DFT results

PBE+D3(BJ) predicts that InGe₂TaTe₈ (Cm) (uniaxial ε_[010] = +1.5%, ε⊥ = 0) has a mean nearest-neighbour (NN) spacing of 2.758 angstrom, a shortest In–neighbor distance in the first coordination shell of 2.834 angstrom and a maximum distance from In to its first-shell neighbors of 2.995 angstrom.
DFT (r2SCAN) predicts that Hf₃NbO₈ (P4̄m2) (+1.6% biaxial (110) strain at constant perpendicular cell length) has a mean nearest-neighbour (NN) spacing of 2.048 angstrom, a shortest Nb–neighbor distance in the first coordination shell of 2.036 angstrom and a maximum distance from Nb to its first-shell neighbors of 2.036 angstrom.
DFT (r2SCAN) gives WMoO6 (Imma) (+1.5% uniaxial strain along [010], other dimensions held) a mean nearest-neighbour (NN) spacing of 1.818 angstrom, a shortest Mo–neighbor distance in the first coordination shell of 1.720 angstrom and a maximum distance from Mo to its first-shell neighbors of 1.922 angstrom.
DFT (PBEsol) gives Cr2VAs2I2 (C2/m) (+2% biaxial strain in the (001) plane, other dimensions held) a mean nearest-neighbour (NN) spacing of 2.568 angstrom, a shortest As–neighbor distance in the first coordination shell of 2.460 angstrom and a maximum distance from As to its first-shell neighbors of 2.521 angstrom.
DFT (PBE) gives Ti₂CrCN₂ (P3m1) (at the lattice parameters of Ti₂HfCN₂) a mean nearest-neighbour (NN) spacing of 2.128 angstrom and a ⟨dNN⟩ (Cr site, 6-fold coordination) of 2.211 angstrom.
rev-vdW-DF2 predicts that Sn₂Si₄C₃Ge₃ (P3m1) (uniaxial ε_[11̄00] = +1.6%, ε⊥ = 0) has a mean nearest-neighbour (NN) spacing of 2.137 angstrom, a shortest Sn–neighbor distance in the first coordination shell of 2.107 angstrom and a maximum distance from Sn to its first-shell neighbors of 2.286 angstrom.
DFT (PBEsol) gives As2Se5 (Fdd2) (on the lattice of P2Se5) a mean nearest-neighbour (NN) spacing of 2.376 angstrom and a ⟨dNN⟩ (As site, 4-fold coordination) of 2.544 angstrom.
DFT (PBE) gives PbZnSeTe (R3m) (at the lattice parameters of CdZnSeTe) a mean nearest-neighbour (NN) spacing of 2.534 angstrom and a ⟨dNN⟩ (Pb site, 4-fold coordination) of 2.845 angstrom.
DFT (PBEsol) gives kesterite CZTS (+1.6% biaxial (001) strain at constant perpendicular cell length) a mean nearest-neighbour (NN) spacing of 2.332 angstrom, a shortest Cu–neighbor distance in the first coordination shell of 2.306 angstrom and a maximum distance from Cu to its first-shell neighbors of 2.309 angstrom.
DFT (PBE) gives PtNi₃Zn₄ (R3) (at the lattice parameters of PtNi₃Al₄) a mean nearest-neighbour (NN) spacing of 2.455 angstrom and a ⟨dNN⟩ (Zn site, 13-fold coordination) of 2.705 angstrom.
DFT (PBEsol) predicts that Ge₂SnSe₂Te (Imm2) (shear strain of +3% between the [001] and [100] directions) has a mean nearest-neighbour (NN) spacing of 2.744 angstrom, a shortest Te–neighbor distance in the first coordination shell of 2.780 angstrom and a maximum distance from Te to its first-shell neighbors of 3.315 angstrom.
DFT (LDA) gives an atomically thin sheet of SnSc₂Te₄ a mean nearest-neighbour (NN) spacing of 2.903 angstrom, a vertical height h between the lowest and highest atoms of 10.49 angstrom, a unit cell dimension a of 4.142 angstrom and a ⟨dNN⟩ (Sc site, 6-fold coordination) of 2.907 angstrom.